1. InAg5Mg2 [Pbam, orthorhombic]: r²SCAN calculated density 8.03 g/cm^3, formation energy with respect to competing phases 12 meV per atom, cohesive energy 2.65 eV per atom, density of states at the Fermi level 0.26 per eV per atom
2. CoFe14Mo [Cmmm, orthorhombic]: r²SCAN volume 11.8 Å³ per atom
3. GaFe6 [R-3m, rhombohedral], neutral V_Fe, Fe-rich: r²SCAN E_form 1.28 eV
4. (0001) Ir3NiPr2 surface [R-3m, rhombohedral], no spin: r²SCAN work function φ 2.69 eV
5. (100) Ti2LiS4 surface [C2/m, monoclinic]: the study of adsorption in HSE06 (starting from r2SCAN's structures) adsorption energy E_ads of OH calculated with the HSE06 hybrid functional 1.26 eV, DFT-HSE06 adsorption energy of atomic chlorine 0.07 eV, HSE06 adsorption energy difference E_ads(Cl) − E_ads(OH) -1.185 eV
6. Al2GeO5 [Pnnm, orthorhombic]: DD-r2SCANH with spin-orbit coupling Eg^dir − Eg (DD-r2SCANH) 0.00 eV
7. cubic potassium niobium oxide: r2SCANh calculated Eg (direct) 3.41 eV, calculated density 4.73 g/cm^3; vs experimental value: density 4.634 g/cm³ (cubic perovskite, calculated from crystal structure)
8. BiMg2O6As [Cmcm, orthorhombic]: HSE calculated Eg (direct) 4.85 eV
9. Bi4As2Se3 [P-3m1, trigonal]: HSE calculated band gap 0.00 eV
10. Hf3ZnN [Cmcm], (130) surface: r²SCAN work function φ 3.92 eV
11. (102) stannite ZnCu2SiTe4 surface [I-42m, tetragonal], slab: large: the study of adsorption in HSE06+D4 (starting from r2SCAN's structures) (remark: at this coverage) E_ads(H) from HSE06+D4 -0.55 eV
12. HfEuN2 [R-3m, rhombohedral]: r²SCAN bulk modulus 182 GPa
13. Nb10C7 [C2/m, monoclinic]: r2SCAN+rVV10 volume 12.9 Å³ per atom
14. Ag2Ta4O11 [R-3c]: r²SCAN calculated density 9.00 g/cm^3, formation energy with respect to competing phases -13 meV per atom, cohesive energy 6.65 eV per atom
15. gamma-ferric oxyhydroxide [Cmc21, orthorhombic]: r2SCAN+U+rVV10 bulk modulus 101 GPa; vs experimental value: FeO(OH) (goethite, Pnma): bulk modulus 129 GPa (powder, 298 K, synchrotron XRD)
16. vanadium antimonate [Pbcn, orthorhombic]: DD-r2SCANH with spin-orbit coupling Eg^dir − Eg (DD-r2SCANH) 0.01 eV